Computed values

At the r²SCAN+rVV10 level, a-Ge–Sb–Se (19 at.% Ge, 25 at.% Sb and 56 at.% Se) (remark: a learned potential made the glass) shows a mean Born charge (Ge) of 2.34 e, a mean Born charge (Sb) of 2.56 e and a mean Born charge (Se) of -1.90 e.
At the r²SCAN+rVV10 level, a-B-Si-Al-O-N (cation ratio B:Si:Al = 35:33:32, N/(N+O) = 0.38) (remark: a learned potential made the glass) shows a mean Born charge (Al) of 2.76 e, a mean Born charge (B) of 2.03 e, a mean Born charge (N) of -2.05 e, a mean Born charge (O) of -1.79 e and a mean Born charge (Si) of 3.20 e.
According to r²SCAN+rVV10, amorphous Al55Si30La15 oxynitride with 26% N (remark: a learned potential made the glass) has a mean Born charge (Al) of 2.69 e, a mean Born charge (La) of 3.98 e, a mean Born charge (N) of -2.30 e, a mean Born charge (O) of -1.99 e and a mean Born charge (Si) of 3.10 e.
According to r²SCAN+rVV10, amorphous hafnium titanium oxide (Ti/(Hf+Ti) = 0.45) (remark: a learned potential made the glass) has a mean Born charge (Hf) of 5.24 e, a mean Born charge (O) of -2.56 e and a mean Born charge (Ti) of 4.99 e.
At the r²SCAN+rVV10 level, a-Si-Y-B-O-N (cation ratio Si:Y:B = 68:20:12, N/(N+O) = 0.6) (remark: a learned potential made the glass) shows a mean Born charge (B) of 2.01 e, a mean Born charge (N) of -2.34 e, a mean Born charge (O) of -2.03 e, a mean Born charge (Si) of 3.20 e and a mean Born charge (Y) of 3.71 e.
According to r²SCAN+rVV10, amorphous silicon tellurium oxide (Si₀.₁Te₀.₉O₂) (remark: a learned potential made the glass) has a mean Born charge (O) of -2.20 e, a mean Born charge (Si) of 3.86 e and a mean Born charge (Te) of 4.46 e.
According to r²SCAN+rVV10, a-Ge–Te–Se (39 at.% Ge, 7 at.% Te and 54 at.% Se) (remark: a learned potential made the glass) has a mean Born charge (Ge) of 2.22 e, a mean Born charge (Se) of -1.48 e and a mean Born charge (Te) of -1.08 e.
According to r²SCAN+rVV10, a-Hf-Al-Zr-O-N (cation ratio Hf:Al:Zr = 70:22:8, N/(N+O) = 0.3) (remark: a learned potential made the glass) has a mean Born charge (Al) of 2.99 e, a mean Born charge (Hf) of 4.81 e, a mean Born charge (N) of -3.11 e, a mean Born charge (O) of -2.52 e and a mean Born charge (Zr) of 5.08 e.